First-principles data

crystal  space group  system  functional  remark  result
trigonal WTiC2  P31m  (10-10)-oriented surface, 5.9 Å film  MACE-MPA-0 (machine-learned potential)  -  specific surface energy 1.74 J/m²
monoclinic Cd4S3Te  Cm  (010)-oriented surface, 6.4 Å film  PBEsol  -  E_vac − E_CBM 3.96 eV
monoclinic Sc3Bi2Se  C2/m  point defect Mo_Bi (site 2 of 3), 1 in 12  r2SCAN+SOC  -  mean density of states in a window of roughly ±0.4 eV centred on EF 0.347 states/eV per atom
monoclinic Sr2Hf3S8  C2/m  point defect Br_S (site 1 of 3), 1 in 16  PBEsol  -  substitutional energy 0.66 eV
InGaTe2  -  neutral In-on-Ga antisite in a sheet, 36-atom cell  HSE06  -  calculated widest gap in the density of states around EF 2.098 eV; calculated HOMO-LUMO energy gap ΔEHL 2.098 eV
tetragonal YIr4B4  P4_2/n  point defect O_B, 1 in 16  PBEsol  -  mean density of states in a window of roughly ±0.4 eV centred on EF 0.340 states/eV per atom
MgNi2Ga  -  (110) film, about 8 Å thick, with Al for the outermost Ga  mBEEF  doubtful  mean density of states in a window of roughly ±0.2 eV centred on EF 0.468 states/eV per atom
Y2PtTe  -  (11-20) film, about 10 Å thick (on the ordered crystal's own axes), with Sn for the outermost Pt  PBEsol  -  mean density of states in a window of roughly ±0.2 eV centred on EF 0.778 states/eV per atom